DFT results

BiLi3Te3 (R-3), compare: mixture / BEEF-vdW against the same mixture relaxed again / formation energy from competing phases (BEEF-vdW): 63 meV/atom
Sn4RhBa (Cmcm), compare: mixture / BEEF-vdW against the same mixture relaxed again / formation energy from competing phases (BEEF-vdW): -6 meV/atom
AlLaCaO4 (I4mm), compare: mixture / BEEF-vdW against the same mixture relaxed again / formation energy from competing phases (BEEF-vdW): 26 meV/atom
Sb4AsTe7 (P-3m1), compare: mixture / BEEF-vdW against the same mixture relaxed again / formation energy from competing phases (BEEF-vdW): 46 meV/atom
ZrTi3N4 (Cmmm), compare: mixture / BEEF-vdW against the same mixture relaxed again / formation energy from competing phases (BEEF-vdW): 45 meV/atom